Calculated properties

Ag₂InGe [P6₃/mmc, No. 194]
functional: DFT-r2SCAN
formation energy per atom: 0.16 eV atom⁻¹